- TlMgSbBr6 [P-31m]: MS2 (remark: doubtful: it includes the strain energy of another functional's geometry) ΔEf -1.0 eV atom⁻¹
- Ba2IrCuO6 [I4/m]: GGA-PBEsol ΔEf -1.7 eV atom⁻¹
- Li3BiO4 [I-42m]: RPA@r2SCAN (remark: doubtful: it includes the strain energy of another functional's geometry) ΔEf -1.7 eV atom⁻¹
- Mg4Zn2STe5 [P3m1]: PET-MAD-S 1.6 (machine-learned potential) ΔEf -0.8 eV atom⁻¹
- UCuC2 [P4/nmm]: MACE-MPA-0 (machine-learned potential) ΔEf 0.0 eV atom⁻¹
- Sc2LiAgSe4 [Ima2]: DFT-LDA (remark: doubtful: it includes the strain energy of another functional's geometry) ΔEf -1.3 eV atom⁻¹
- Ag3AlB8 [P6/mmm]: PET-MAD-S 1.6 (machine-learned potential) ΔEf 0.3 eV atom⁻¹
- Zr2TaS6 [C2/m]: SevenNet-l3i5 (machine-learned potential) (remark: doubtful: it includes the strain energy of another functional's geometry) ΔEf -1.3 eV atom⁻¹
- In3AlP2Sb2 [Cm]: PET-MAD-S 1.6+D3(BJ) (machine-learned potential) ΔEf -0.3 eV atom⁻¹
- Sr3Ni2O5 [Immm]: GGA-PBEsol ΔEf -2.1 eV atom⁻¹
- TaCo2Cu [Fm-3m]: HSE ΔEf 0.2 eV atom⁻¹
- B5AlN4Sb2 [R3]: SCAN (remark: doubtful: it includes the strain energy of another functional's geometry) ΔEf -0.1 eV atom⁻¹